First-principles data

When trigonal NiAuIn$_2$ (10$\bar{1}$0) in P$\bar{3}$m1 (thickness t = 3.6 Å) is calculated with DFT (PBEsol), the theoretical E$_{gap}$ is 0.00 eV.

When Sb4S3Te3 in P2/m is calculated with TPSS, the theoretical E$_{gap}$ is 0.00 eV.

We ran HSE06+D3 on AgAuB2O4 in C2 and found that its theoretical E$_{gap}$ is 3.64 eV.

When ZrPtS3Te in P3m1 is calculated with HSE06+D3(BJ), the theoretical E$_{gap}$ is 0.59 eV.

When tetragonal TaRu$_5$Si$_4$ (110) in P4/mmm (thickness t = 6.2 Å) is calculated with HISS, the theoretical E$_{gap}$ is 0.00 eV.

When orthorhombic MgHN (110) in Ama2 (thickness t = 5.3 Å) is calculated with DFT (PBEsol), the theoretical E$_{gap}$ is 1.68 eV.

When the (100) face of okayamalite (Ca$_2$B$_2$SiO$_7$) (thickness t = 3.5 Å) is calculated with HSEsol, the theoretical E$_{gap}$ is 5.62 eV.

When monoclinic Zn$_2$SbPI$_2$ in Pm is calculated with PBE0, the theoretical E$_{gap}$ is 1.37 eV.